Computed values

When Mo(CO)6 adsorbed on chlorinated monoclinic HfO2(-111), with 2.3 terminal Cl and 6.9 bridging Cl per nm² (1.31 nm² cell) is calculated with transition-state theory on HSE06-D3(BJ)//r2SCAN+rVV10 (remark: not checked against measurements; includes the strain of a crowded layer), the log10[k_des,mol (s⁻¹)] at 150 °C is 10.7, the log10[k_des,mol (s⁻¹)] at 250 °C is 11.9, the log10[k_des,mol (s⁻¹)] at 350 °C is 12.6 and the log10[k_des,mol (s⁻¹)] at 450 °C is 13.2. When dimethylbis(methylcyclopentadienyl)hafnium adsorbed on a full inhibitor layer of butanethiol (bound by BuSH → C4H9S* + ½ H2; 5.7 per nm²) on bare Ru(0001) (1.57 nm² cell) is calculated with transition-state theory on r2SCAN+rVV10 (remark: not checked against measurements; with estimated vibrations), the log10[k_des,mol (s⁻¹)] at 150 °C is 12.6. When (benzene)(1,3-cyclohexadiene)ruthenium adsorbed on a full inhibitor layer of butanethiol (bound by BuSH → C4H9S* + ½ H2; 6.1 per nm²), less one molecule per cell, on bare Cu(111) slab (1.48 nm² cell) is calculated with transition-state theory on r2SCAN+rVV10 (remark: not checked against measurements; with estimated vibrations), the log10[k_des,mol (s⁻¹)] at 150 °C is 11.9. When tetrakis(dimethylamido)molybdenum adsorbed on a full inhibitor layer of bis(dimethylamino)dimethylsilane (bound by SiMe2(NMe2)2 + H* → SiC4H12N* + C2H7N; 2.1 per nm²), less one molecule per cell, on amorphous SiO2 with 4.1 OH per nm² (1.45 nm² cell) is calculated with transition-state theory on rev-vdW-DF2//r2SCAN+rVV10 (remark: not checked against measurements; one patch of a glass that a learned potential made; the reference layer relaxed to a lower form; the slab has a lower form; with estimated vibrations), the log10[k_des,mol (s⁻¹)] at 150 °C is 12.2.